DFT results

| crystal | space group | method | remark | electron band mass [m_0] |
|---|---|---|---|---|
| BeCd₃S₂Te₂ | R3m, #160 | HSE12 | - | 0.17 |
| ordered W₀.₅Mo₀.₅S₀.₅Se₁.₅ | P2₁/m, #11 | rVV10 | doubtful | 0.80 |
| SrSnF6 | Fm-3m | r²SCAN+D3(BJ) | - | 0.71 |
| KRhSeS | C2/m | DFT-r2SCAN | doubtful | 0.59 |